Calculated properties

When a sheet of Bi₂Te₂Se is calculated with PBE+D3, the conduction-band effective mass is 0.10 m0.
When Ta₂O₅ (tantalum(V) oxide) in Pmm2 (-1.5% uniaxial deformation along [010]) is calculated with optB88-vdW, the conduction-band effective mass is 0.61 m0.
We ran MS2 on ordered PbHf₀.₅Ti₀.₅O₃ in Pmm2 and found that its conduction-band effective mass is 0.32 m0.
We ran PBE on YSc₃Al₄N₈ in R-3m and found that its conduction-band effective mass is 0.36 m0.
When NaTa₃O₈ in Pmmn (under uniaxial strain of +2.4% in the [010] direction, other dimensions fixed) is calculated with PBEsol, the conduction-band effective mass is 1.04 m0.
When Al4Se3S in P3m1 (+1.5% biaxial strain in the (0001) plane) is calculated with LDA, the conduction-band effective mass is 0.69 m0.
We ran PBE on Y3Sc3InN7 in R3m (-1.5% uniaxial strain along [0001]) and found that its conduction-band effective mass is 0.34 m0.
We ran PBE+D3 on zincblende gallium(III) phosphide in F-43m (-2% uniaxial deformation along [110]) (remark: doubtful) and found that its conduction-band effective mass is 0.31 m0. Experiment gives GaP (F-43m) an electron mass of 0.25 m_e (n-type, cyclotron mass, B along [100], pulsed-field cyclotron resonance).